Task: estimate the HSE06 ΔSCF on r2SCAN+rVV10 geometries result for a C atom (in C5H8O2; bonded to 2 C and O) of reacted acetylacetone (enol) (turned into C6H11O2 (with CH3 from the slab, on Si)) on TMS-functionalized α-cristobalite SiO2(101) with 2.4 O-TMS and 2.4 OH per nm² (coverage 0.61 per nm²) (remark: its lab check passed, but had no case like this; one of several forms of this termination; other products may be lower).
Answer: core-level C 1s binding energy (from the vacuum level of the adsorbate-free surface, calibrated to one measured line) 290.78 eV